First-principles data

optB88-vdW gives the (0001) facet of Ni3Ti-type Pt3Ti (11.2 Å film) a density of states within about 0.2 eV of the Fermi energy of 0.580 states/eV per atom.

r²SCAN gives Al_Zn (site 2 of 2) in BiZn3Pd12 [P4/mmm, No. 123] (1 in 6) a unit-cell edge length a of 3.986 Å, a length of lattice vector c of 15.31 Å, an average distance from the dopant site to its 12 nearest neighbors of 2.745 Å and a lattice volume change on a per-atom basis of -0.012 %.

HSE gives Ca_Mg in InIr2Mg [Fm-3m, No. 225] (1 in 8) a density of states within about 0.4 eV of the Fermi energy of 0.249 states/eV per atom.

vdW-DF-cx predicts that the (10-10) surface of Au3Bi5Sb [P31m] (11.7 Å film) (remark: doubtful: it includes the strain energy of another functional's geometry) has a surface energy σ of 0.72 J/m^2.

HSE12 gives Ni_Co in PtCoY2C [P4/mmm, No. 123] (1 in 6) a density of states within about 0.4 eV of the Fermi energy of 0.326 states/eV per atom.

HSE predicts that Si_C in a sheet of CoC4N2H4Cl2 (1 in 8) (remark: doubtful: the run may have ended in a false, metastable or unconverged electronic or spin state) has an E_vac − E_VBM of 6.40 eV.

HSE predicts that Cu_Mg in AlAgMg2S4 [I-42m, No. 121] (1 in 10) has a theoretical largest energy gap near the Fermi level of 2.330 eV, a theoretical HOMO-LUMO energy gap ΔEHL of 1.135 eV, a net spin magnetic moment per cell of 1 μB and a largest local spin magnetic moment μ_spin of 0.540 μB.

BEEF-vdW predicts that the (010) facet of Bi2ZnO4 [C2/m, No. 12] (5.1 Å film) (remark: doubtful: it includes the strain energy of another functional's geometry) has a surface energy σ of 0.68 J/m^2.